First-principles data

| Crystal | Space group | Theory | Mean electron mass [electron masses] |
|---|---|---|---|
| Mn1 O3 Zn2 | Cc | r²SCAN+U | 0.24 |